DFT results

Task: estimate the r²SCAN molecular dynamics result for the recoil ejection of H from the surface of Si(110), with one H on each top Si atom, then modified (added HCl: 2.4 per nm²) (kick along the outward normal to the H atom, which has 1 H-Si bond to the surface and is outermost, 1.25 nm² cell at 0 K, one trajectory after a recoil of 4.033 eV).
Answer: max. H restoring force 2.99 eV/Å, outward z-displacement of H at max. force 0.62 Å, polar angle of the outgoing velocity as the H comes free 36 deg, in-plane kinetic energy of H on leaving the surface 0.10 eV, slab kinetic energy as the H atom clears the surface 0.07 eV and largest displacement of any substrate atom when the hydrogen atom breaks free of the surface 0.11 Å